Simulation summary

Hf5TiN5 (C2/m, monoclinic), (100) face, 4.7-Å-thick slab by optB88-vdW (remark: doubtful: it includes the strain energy of another functional's geometry) → surface energy σ 3.28 J/m2
YSc2RhAl3Si2 (Amm2, orthorhombic), neutral silicon vacancy defect, supercell size: 36 atoms by GGA-PBEsol → density of electronic states g(E) within roughly 0.4 eV on either side of the Fermi level 0.396 states/eV per atom
YScSe2O6F2 (Pm, monoclinic) by GGA-PBEsol → formation enthalpy -2.40 eV atom⁻¹
BaBi2O4 (R-3m, rhombohedral), 2D sheet, N = 2 layers by SevenNet-0+D3(BJ) (machine-learned potential) → cleavage energy E_cl 0.39 J/m2
beta-Al2TiO5 (Cmcm, orthorhombic), molybdenum at the titanium position, 1 of 6 replaced by r2SCAN meta-GGA → cell parameter a 3.589 Å, unit cell dimension b 9.376 Å, c 9.733 Å, doped-site bond distance d_avg, averaged over the 6 nearest neighbours 2.026 Å, relative change in volume per atom 0.885 %
L12 CrNi3 by r2SCAN meta-GGA → atomic volume 11.0 Å^3/atom
Mg2Hg3Te3SSe (C222_1, orthorhombic) by PET-OMAD-S+D3(BJ) (machine-learned potential) → atomic volume 29.4 Å^3/atom
CaHfN2 (R-3m, rhombohedral), (11-20) face, 11.4-Å-thick slab by HSE06 hybrid DFT → E_vac − E_CBM 1.92 eV
Hf2ZrIr9 (P4/mmm, tetragonal), sodium at the hafnium position, 1 of 4 replaced by r2SCAN+D3(BJ)+SOC → substitution energy E_sub 5.45 eV
rock-salt YN (Fm-3m), Cr substituting for Y, 1 in 16 by TM → substitution energy E_sub 3.88 eV
W4Se2STe5 (Cm) by r2SCAN+rVV10 → effective mass of electrons 0.47 m_e
Cs2IrOCl5 (Cmcm, orthorhombic), (001) face, 12.9-Å-thick slab by HSE06 hybrid DFT → mean nearest-neighbour (NN) spacing 2.487 Å, slab thickness between the outermost nuclei 11.99 Å, shortest interatomic distance d_min 1.761 Å
Ti2AlO5 (Cmcm, orthorhombic) by r2SCAN+D3(BJ) → formation enthalpy -3.27 eV atom⁻¹
fluorite-type CoSi2, sodium at the silicon position, 1 of 16 replaced by optB88-vdW → substitution energy E_sub 2.48 eV
CoPdAs6 (C2/m) by GGA-PBEsol → Debye temperature derived from elastic moduli 374.1 K
Ag2HgSiOTe2Se (Cm) by BEEF-vdW → hole conductivity effective mass (directional harmonic mean) 0.642 m_e
1T-HfSe2 (P-3m1), Ga substituting for Hf, 11.1% Ga by r2SCAN+D3(BJ) → cell parameter a 3.736 Å, c 6.117 Å, doped-site bond distance d_avg, averaged over the 6 nearest neighbours 2.622 Å, relative change in volume per atom -1.731 %
Li2PbO3, (010) film, about 14 Å thick, with Sn for the outermost Pb by HISS+SOC → calculated band gap 3.11 eV
ordered Ba0.5Ca0.5Au (Fm-3m, cubic) by PET-MAD-S 1.6 (machine-learned potential) → formation enthalpy -0.75 eV atom⁻¹
Fr2MoCl6 (Fm-3m, cubic), neutral francium vacancy defect, supercell size: 36 atoms by r2SCAN meta-GGA (remark: doubtful: the cells may differ in a second way, such as a distortion that only some of them made, so their differences needn't come from the stated change) → density of electronic states g(E) within roughly 0.4 eV on either side of the Fermi level 0.357 states/eV per atom
rock-salt YSb (Fm-3m, cubic), (001) face, 9.2-Å-thick slab by r2SCAN+rVV10 → density of electronic states g(E) within roughly 0.2 eV on either side of the Fermi level 0.092 states/eV per atom
ordered Sn0.75Ge0.25O2 (Cm, monoclinic), neutral oxygen interstitial, 36 atoms per supercell, pure elements as reference by SCAN+rVV10 (remark: doubtful: it includes the strain energy of another functional's geometry) → E_f 1.49 eV
Sr3Al2Si2 (Immm, orthorhombic) by r2SCAN meta-GGA → density of electronic states g(E) within roughly 0.4 eV on either side of the Fermi level 0.287 states/eV per atom
Mo2C (P-31m, trigonal), niobium at the molybdenum position, 1 of 18 replaced by GGA-PBEsol → density of electronic states g(E) within roughly 0.4 eV on either side of the Fermi level 0.620 states/eV per atom
Cd2Hg4STe5 (P3m1, trigonal), neutral tellurium vacancy defect (site 3 of 5), supercell size: 36 atoms by MN15 → calculated largest energy gap near the Fermi level 1.434 eV, calculated HOMO-LUMO gap 1.434 eV
Pd3Te4 (I4_1/amd, tetragonal), nickel at the palladium position (4-fold site), 1 of 12 replaced by PET-OMat-S (machine-learned potential) → substitution energy E_sub 0.48 eV
GeSi2 (Amm2, orthorhombic), neutral silicon vacancy defect (site 4 of 4), supercell of 36 atoms, under germanium-rich conditions by r2SCAN meta-GGA → E_f 3.37 eV
Co2Ag (P-3m1, trigonal), (10-10) face, 4.5-Å-thick slab by r2SCAN meta-GGA → magnetic moment 1.28 μ_B/atom
ScPS4, Pb substituting for Sc in a sheet, 1 in 6 by r2SCAN+rVV10 → total spin moment m_s of the cell 1 μB, maximum local spin moment 0.133 μB
SnGe2 (C2/m, monoclinic), (001) face, 8.2 Å thick hydrogen-passivated film by r2SCAN meta-GGA → distance between the slab's top and bottom atomic planes, not counting H 6.950 Å, shortest distance between non-H atoms 2.438 Å
BeAg2SnSe4 (I-42m, tetragonal) by GGA-PBEsol → density of electronic states g(E) within roughly 0.4 eV on either side of the Fermi level 0.190 states/eV per atom, shear modulus (VRH average) 18.23 GPa, VRH-averaged elastic modulus E 49.61 GPa, C11 69.55 GPa, C12 51.33 GPa, C13 52.16 GPa
Pb3O4 (Pbam), Fe substituting for Pb (site 2 of 2), 1 in 12 by r2SCAN meta-GGA → substitution energy E_sub 0.49 eV